{"formula": "baddeleyite-type hafnia", "case": "Al_Hf–V_O, O site surrounded by 3 Hf atoms averaging 2.08 Å away, m_tot(q = +2) = 1 μB, m_tot(q = +1) = 0 μB, q = +1 not in its ground-state configuration", "xc": "HSE06", "remark": "the host also self-traps holes; such energies were too low in their lab check", "vertical photoionisation energy for hole release from charge state +2 [eV]": 2.23}
{"formula": "amorphous In-Ga-Zn oxide (In:Ga:Zn = 1:4:1)", "case": "O atom (bonded to 1 In and 2 Ga; 2.62 Å from the defect) at interstitial H (charge +1; as a hydroxyl; nearest metals Ga at 2.5 Å, Ga at 2.5 Å, Ga at 2.8 Å, Ga at 2.8 Å and In at 3.0 Å)", "xc": "HSE06 on r2SCAN geometries", "remark": "such values missed their lab check; a learned potential made the glass", "¹⁷O quadrupolar coupling constant C_Q [MHz]": 5.56}
{"formula": "CH3 adsorbed on the P-precovered (5.9 nm⁻²), Al/Rh-terminated RhAl(110) surface", "case": "periodic surface cell of 1.01 square nanometres", "xc": "rev-vdW-DF2", "d(C_ads–P_surf), shortest [Å]": 1.83, "r(C–H) within the adsorbate [Å]": 1.10}
{"formula": "reaction TiBr4* + H* → TiBr3* + HBr* on Al-terminated γ-TiAl(110) precovered with 8.8 H per nm²", "case": "periodic surface cell of 1.37 square nanometres", "xc": "rev-vdW-DF2", "remark": "this method missed its lab check on clean surfaces' barriers; the layer rearranges into a higher form than its reference, and a lower one may exist; the path's real top is probably higher; only an estimate, as no saddle converged; the clean surface's value is doubtful", "ΔΔE_TS (covered − clean, each vs. gas phase) [eV]": 0.87}